Pd2Au2Bi, (100) film, about 14 Å thick (on the ordered crystal's own axes), with Ag for the outermost Au; WC; density of states N(E) averaged over approximately EF ± 0.2 eV 0.490 states/eV per atom